DFT results

α-cristobalite SiO2(101) with 4.9 single silanols per nm², reaction O-H* + Co(acac)3 → O-Co(acac)2* + Hacac (first ligand exchange), 1.63 nm² cell | HSE06-D3(BJ)//r2SCAN+rVV10 (remark: not checked against measurements) | E_ads of the unreacted molecule (negative = bound): -1.44 eV | E(separated products) − E(separated reactants): 0.14 eV | reaction energy from separated reactants to adsorbed products, before desorption: -1.18 eV | energy required to desorb the gaseous product: 1.33 eV
H-terminated Ge(100)-(2×1) (one H per dimer atom), etch step (*Ge)2(*GeH)Ge• + SF4(g) → (*Ge)2(*GeH)GeF + SF3(g) (the dangling bond taking F from SF4), 1.28 nm² cell | RPBE//r2SCAN+rVV10 (remark: not checked against measurements) | adsorption energy ΔE_ads of the unreacted species (more negative = more strongly bound): 0.06 eV | reaction energy from separated reactants to adsorbed products: -0.36 eV
clean Ge(001)-2×1, reaction NH3(g) → NH2* + H* (dissociative adsorption; NH2 goes to the Ge atom and H to the Sn atom) at the two atoms of one dimer (bare Ge and bare Sn), 2.56 nm² cell | r2SCAN+rVV10 (remark: not checked against measurements) | E_ads of the unreacted molecule (negative = bound): -1.26 eV | reaction energy ΔE, separated reactants → product: -0.62 eV
β-Si₃N₄(0001) with 6.0 surface NH₂ and 6.0 surface NH species per square nanometre, reaction N-SiCl3* + NH2 → N-SiCl2(NH2)* + Cl (ligand's substitution by a radical; following N-H* + SiCl4 → N-SiCl3* + HCl; the grafted Si is bonded to one NH of the surface), 1.50 nm² cell | HSE06-D3(BJ)//r2SCAN+rVV10 (remark: not checked against measurements; its electronic state is in doubt; the surface has already gained unpaired spins) | E_ads of the unreacted molecule (negative = bound): -0.32 eV
(110) facet of MgF₂, ligand transfer F* + AlCl(CH3)2 → Cl* + AlF(CH3)2, which hands Cl to a top Mg atom (originally bonded to 5 F), 1.58 nm² cell | HSE06-D3(BJ)//r2SCAN+rVV10 (remark: not checked against measurements) | adsorption energy E_ads prior to reaction, with negative values for exothermic adsorption: -1.99 eV
H-terminated Si(100)-(2×1) (one H per dimer atom), etch step (*Si)2SiI2 + HI(g) → (*Si)SiI3 + *SiH (HI breaking the Si-Si back bond; once the site has reacted with 1 HI), 1.18 nm² cell | rev-vdW-DF2//r2SCAN+rVV10 (remark: not checked against measurements) | adsorption energy ΔE_ads of the unreacted species (more negative = more strongly bound): -0.24 eV | ΔE (separated reactants → product): -0.58 eV
hydroxylated Al₂O₃(0001) of the α phase, with 15.3 bridging OH groups per nm², reaction O-H* + AlHMe2 → O-AlMe2* + H2 (first ligand exchange), 1.37 nm² cell | HSE06-D3(BJ)//r2SCAN+rVV10 (remark: not checked against measurements) | binding energy of the reactant to the surface (negative if bound): -1.95 eV | energy of reaction ΔE_r at the most favourable site studied (reactants and products both separated): -2.45 eV
amorphous Si₂N₂O terminated with 1.7 NH₂, 3.4 OH and 3.4 NH groups per nm², etch step (*O)Si(OH)3 + H2O(g) → *OH + Si(OH)4(g) (H2O breaking the last Si-O back bond; once the site has reacted with 2 H2O), at the Si that starts bonded to O at 1.62, O at 1.63, O at 1.63 and O at 1.68 Å, whose 1.68 Å bond breaks, 1.18 nm² cell | HSE06-D3(BJ)//r2SCAN+rVV10 (remark: not checked against measurements; one patch of a glass that a learned potential made; one site of one small amorphous model; the surface is metastable, as it has a lower form) | adsorption energy ΔE_ads of the unreacted species (more negative = more strongly bound): -0.64 eV
hydroxylated m-HfO₂(1̄11) surface with 2.3 nm⁻² terminal and 2.3 nm⁻² bridging OH, reaction O-H* + TaF5 → O-TaF4* + HF (first ligand exchange), 1.31 nm² cell | RPBE//r2SCAN+rVV10 (remark: not checked against measurements) | binding energy of the reactant to the surface (negative if bound): -1.48 eV | net energy change from isolated reactants to isolated products: -0.17 eV | energy of reaction ΔE_r at the most favourable site studied (reactants and products both separated): -0.70 eV | reaction energy from isolated reactants to adsorbed products (before desorption): -0.39 eV | ΔE_des (gaseous product): 0.23 eV
(100) facet of LiF, ligand transfer F* + AlF(CH3)2 → CH3* + AlF2(CH3), which hands CH3 to a top Li atom (originally bonded to 5 F), 1.18 nm² cell | r2SCAN+rVV10 (remark: not checked against measurements) | adsorption energy E_ads prior to reaction, with negative values for exothermic adsorption: -1.61 eV | energy of reaction between the separated reactants and the separated products: 1.62 eV
clean (2×2)-reconstructed InP(111)A surface, reaction SiH4(g) → SiH3* + H* (dissociative adsorption; SiH3 goes to the P atom and H to the In atom) at two bonded surface atoms (bare In and bare P), 1.80 nm² cell | r2SCAN+rVV10 (remark: not checked against measurements) | E_ads of the unreacted molecule (negative = bound): -0.24 eV | reaction energy ΔE, separated reactants → product: -0.10 eV | reaction energy relative to the separated reactants, product at the best site found: -0.43 eV